When Cu₂NiMn in I-4m2 is calculated with DFT-HSE06, the formation energy per atom is -0.08 eV per atom.
We ran optB88-vdW on In₃P₂As in P-3m1 (uniaxially strained by +0.5% along [0001]) and found that its N(E) within ~0.2 eV of EF is 0.515 states/eV per atom.